Calculated properties

1. La₂Rh₆P [#225]: r²SCAN mass per unit volume 9.91 g/cm3, formation energy with respect to competing phases -4 meV atom⁻¹, cohesive energy 5.67 eV atom⁻¹, total DOS at the Fermi energy 0.92 per eV per atom